When the (100) surface of RbAgGaF6 in C2 (8.6 Å film) is calculated with DFT (LDA), the E_vac − EF is 7.3 eV.